Simulation summary

Sc3Mg7N2 (space group R-3m, #166), pair: Mg Sc; PET-MAD scaled to r2SCAN, in a cluster expansion on structures that the potential relaxed and DFT didn't (remark: or higher, for two elements that lie mostly apart); order–disorder T_c (MLIP cluster expansion, rescaled to DFT) 4000 K; temperature of complete disorder from a cluster expansion fitted to a machine-learned potential and scaled to DFT 4000 K